{"formula": "amorphous In2O3-HfO2 (molar ratio 60:40)", "xc": "r2SCAN", "remark": "a learned potential made the glass", "static dielectric constant": 17.363}
{"formula": "amorphous Ta2O5-Ga2O3-ZrO2 (molar ratio 44.6:20.7:34.7)", "xc": "r2SCAN", "remark": "a learned potential made the glass", "static dielectric constant": 17.982}
{"formula": "amorphous HfO2-Al2O3 (molar ratio 87:13)", "xc": "r2SCAN", "remark": "a learned potential made the glass", "static dielectric constant": 17.145}
{"formula": "amorphous Se71Si29", "xc": "r2SCAN", "remark": "a learned potential made the glass", "static dielectric constant": 5.976}